First-principles data

* Mo (Im-3m), cleavage through a sheet of interstitial He in the (100) plane, 2.52 He per nm² or 1 per 4 primitive cells of the plane, neutral cell, cut between atomic planes 1.58 Å apart: PBEsol on rescaled r2SCAN geometries (remark: not checked against measurements; may be of another magnetic state) change in relaxed work of separation per He atom (bulk-to-surface segregation energy, negative if embrittling) -5.18 eV, change in relaxed work of separation ΔW_sep/W_sep,0 relative to the pure crystal -29.9 %, relaxed work of separation W_sep (both surfaces combined) 4.96 J m-2
* alpha-quartz SiO2, substitutional aluminum impurity at the silicon site adjacent to a substitutional nitrogen impurity at the oxygen site, most stable configuration of each charge state: HSE06 (remark: the pair may not be bound; the supercell may bias an open shell's anisotropy; not checked against measurements) thermodynamic transition level ε(0/-1) relative to the valence band maximum at a hydrostatic volumetric strain of -1.5% 3.108 eV, thermodynamic transition level ε(0/-1) relative to the valence band maximum at a hydrostatic volumetric strain of +1.5% 3.125 eV, (0/-1) charge transition level above the VBM at -2% biaxial strain in the (001) plane 3.106 eV, (0/-1) charge transition level above the VBM at +2% biaxial strain in the (001) plane 3.117 eV, thermodynamic transition level (0/-1) relative to the valence band maximum, uniaxial stress along [100] giving -1% strain, energetically preferred orientation 3.127 eV, thermodynamic transition level (0/-1) relative to the valence band maximum, uniaxial stress along [100] giving +1% strain, energetically preferred orientation 3.117 eV
* rutile GeO2 (P42/mnm), Ag on Ge's site, charge -1, spin 1, about D2h symmetry, nucleus: Ge with 6 O at 1.82 to 1.93 Å, 2.91 Å from the atom with the most spin, mean of 2 alike: DD-PBE0 on HSE06 geometries (remark: the isotropic part lacks core polarization) isotropic hyperfine coupling A_iso of the ⁷³Ge nucleus 5.22 MHz, uniaxial part (A∥ − A_iso)/2 of the Ge-73 hyperfine tensor -0.06 MHz
* α-Al2O3 (R-3c), Ru on Al's site, charge +1, spin 1, about C1 symmetry, nucleus: Ru with 6 O at 1.93 to 1.99 Å, part of the defect and with the most spin: r2SCAN on HSE06 geometries ∫(ρ↑ − ρ↓) dV over the atom's Voronoi cell 1.502 electrons